First-principles data

Q: What does rev-vdW-DF2 give for SiClF adsorbate on NiSi2(111), Si-terminated?
A: The shortest bond between an Si atom of the adsorbate and an Si atom of the surface is 2.43 Å, the internal F-Si bond length of the adsorbate is 1.62 Å and the internal Si-Cl bond length of the adsorbate is 2.08 Å.

Q: What does rev-vdW-DF2 give for SiH3 adsorbate on NbSi2(10-12), Si-terminated?
A: The shortest bond between an Si atom of the adsorbate and an Si atom of the surface is 2.33 Å, the shortest Si–Nb bond length between adsorbate and surface is 2.86 Å, the shortest H–Nb bond length between adsorbate and surface is 2.04 Å and the d_max(Si-H) within the adsorbate is 1.59 Å.

Q: What does rev-vdW-DF2 give for SiH2CH3 adsorbed on Co/Si-terminated CoSi2(110)?
A: The shortest bond between an Si atom of the adsorbate and an Si atom of the surface is 2.35 Å, the shortest Si–Co bond length between adsorbate and surface is 2.36 Å, the shortest H–Co bond length between adsorbate and surface is 1.61 Å, the internal C-H bond length of the adsorbate is 1.10 Å, the internal C-Si bond length of the adsorbate is 1.88 Å and the d_max(Si-H) within the adsorbate is 1.68 Å.

Task: estimate the rev-vdW-DF2 result for SiH3SiH on the Mo/Si-terminated (110) surface of tetragonal MoSi2.
Answer: shortest bond between an Si atom of the adsorbate and an Si atom of the surface 2.41 Å, shortest Si–Mo bond length between adsorbate and surface 2.57 Å, shortest H–Mo bond length between adsorbate and surface 1.82 Å, d_max(Si-H) within the adsorbate 1.77 Å and d(Si–Si) in the adsorbate 2.62 Å

Task: estimate the rev-vdW-DF2 result for SiHI2 adsorbed on Si-terminated PtSi(011) (axes b < a < c).
Answer: shortest bond between an Si atom of the adsorbate and an Si atom of the surface 2.34 Å, internal I-Si bond length of the adsorbate 2.48 Å and internal Si-H bond length of the adsorbate 1.49 Å

Q: What does rev-vdW-DF2 give for SiH2I(ads) on the mixed Ni–Si termination of NiSi(010) (unit cell edges b < a < c)?
A: The shortest bond between an Si atom of the adsorbate and an Si atom of the surface is 2.33 Å, the shortest I–Ni bond length between adsorbate and surface is 2.69 Å, the internal Si-H bond length of the adsorbate is 1.50 Å and the internal Si-I bond length of the adsorbate is 2.55 Å.

Q: What does rev-vdW-DF2 give for SiH/C54-TiSi2(111) (Si-terminated)?
A: The shortest bond between an Si atom of the adsorbate and an Si atom of the surface is 2.37 Å, the shortest Si–Ti bond length between adsorbate and surface is 2.59 Å and the internal Si-H bond length of the adsorbate is 1.50 Å.

Task: estimate the rev-vdW-DF2 result for cyclo[CH(Si)CHCHCHCH] adsorbed on Si/Ti-terminated Ti5Si3(0001) (remark: the program warned about an electronic state; some starts fell apart, so it may be short-lived).
Answer: shortest bond between an Si atom of the adsorbate and an Si atom of the surface 2.33 Å, shortest Si–Ti bond length between adsorbate and surface 2.63 Å, shortest C–Ti bond length between adsorbate and surface 2.15 Å, shortest H–Ti bond length between adsorbate and surface 2.12 Å, internal Si-C bond length of the adsorbate 2.07 Å and longest carbon-carbon bond length in the adsorbate 1.50 Å

Q: What does rev-vdW-DF2 give for atomic Si adsorbed on Si-terminated HfSi(210) (axes b < c < a)?
A: The shortest bond between an Si atom of the adsorbate and an Si atom of the surface is 2.30 Å and the shortest Si–Hf bond length between adsorbate and surface is 2.93 Å.

Task: estimate the rev-vdW-DF2 result for atomic Si adsorbed on Rh(211) precovered with 20.6 Si per nm² (1.07 nm² cell) (remark: the surface itself rearranges; the layer rearranges into a lower form than its reference; an adsorbed state may be short-lived; the layer has a lower arrangement that the search missed).
Answer: shortest bond between an Si atom of the adsorbate and an Si atom of the surface 2.35 Å

Q: What does rev-vdW-DF2 give for SiHCl adsorbed on the Si-terminated (112) surface of tetragonal WSi2?
A: The shortest bond between an Si atom of the adsorbate and an Si atom of the surface is 2.28 Å, the shortest Si–W bond length between adsorbate and surface is 2.57 Å, the internal Si-H bond length of the adsorbate is 1.50 Å and the internal Si-Cl bond length of the adsorbate is 2.10 Å.

Q: What does rev-vdW-DF2 give for SiI2 adsorbed on Si-terminated ZrSi2(021) (axes c < a < b)?
A: The shortest bond between an Si atom of the adsorbate and an Si atom of the surface is 2.41 Å, the shortest Si–Zr bond length between adsorbate and surface is 2.81 Å, the shortest I–Zr bond length between adsorbate and surface is 3.18 Å and the d_max(I-Si) within the adsorbate is 2.62 Å.

Q: What does rev-vdW-DF2 give for SiFI adsorbed on Si-terminated TaSi2(10-12)?
A: The shortest bond between an Si atom of the adsorbate and an Si atom of the surface is 2.42 Å, the shortest Si–Ta bond length between adsorbate and surface is 2.50 Å, the shortest I–Ta bond length between adsorbate and surface is 3.05 Å, the internal F-Si bond length of the adsorbate is 1.61 Å and the internal Si-I bond length of the adsorbate is 2.61 Å.

Task: estimate the rev-vdW-DF2 result for cyclo[CH(SiH)CHCHCHCH] adsorbed on Si-terminated TiSi(210) (axes b < c < a).
Answer: shortest bond between an Si atom of the adsorbate and an Si atom of the surface 2.34 Å, shortest Si–Ti bond length between adsorbate and surface 2.49 Å, shortest H–Ti bond length between adsorbate and surface 2.07 Å, internal Si-H bond length of the adsorbate 1.60 Å, internal Si-C bond length of the adsorbate 1.98 Å and longest carbon-carbon bond length in the adsorbate 1.49 Å